DFT results

We ran r²SCAN on CaAg2 (space group Imma) and found that its magnetic moment is 0.00 Bohr magnetons per atom.

When RhSbS (space group P2_13) is calculated with r2SCAN+rVV10, the magnetic moment is 0.00 Bohr magnetons per atom.

When wolframite-type ScTaO4 (space group P2/c) is calculated with r2SCAN+rVV10, the magnetic moment is 0.00 Bohr magnetons per atom.

When Mn5OF11 (space group P1) is calculated with r2SCAN+U (remark: the magnetic order is undecided), the magnetic moment is 1.29 Bohr magnetons per atom.

We ran r2SCAN+rVV10 on Cu2CdGeTe2S2 (space group C2) and found that its magnetic moment is 0.00 Bohr magnetons per atom.

When DyICl2 (space group C2/m) is calculated with rev-vdW-DF2 (remark: 4f moments left out), the magnetic moment is 0.00 Bohr magnetons per atom.

When CaGeTe2 (space group P4/mmm) is calculated with r2SCAN+rVV10, the magnetic moment is 0.00 Bohr magnetons per atom.

When Dy2InGe2 (space group P4/mbm) is calculated with r²SCAN (remark: 4f moments left out), the magnetic moment is 0.00 Bohr magnetons per atom.

When Ag3AsS3 (space group C2/c) is calculated with HSE06, the magnetic moment is 0.00 Bohr magnetons per atom.

We ran HSE06+D3 on BiSbTe3 (space group Pnma) and found that its magnetic moment is 0.00 Bohr magnetons per atom.

We ran r²SCAN on cubic pyrochlore cadmium niobate and found that its magnetic moment is 0.00 Bohr magnetons per atom.

When PrP3O9·5H2O (space group P-1) is calculated with r2SCAN+rVV10 (remark: 4f moments left out), the magnetic moment is 0.00 Bohr magnetons per atom.

When MgBe2Se3 (space group Cmc2_1) is calculated with r2SCAN+rVV10, the magnetic moment is 0.00 Bohr magnetons per atom.

We ran r²SCAN on SrAgIn4 (space group Cmcm) and found that its magnetic moment is 0.00 Bohr magnetons per atom.

We ran r²SCAN on Li2MgIn (space group Fm-3m) and found that its magnetic moment is 0.00 Bohr magnetons per atom.

We ran r2SCAN+rVV10 on As2Te2Se (space group R-3m) and found that its magnetic moment is 0.00 Bohr magnetons per atom.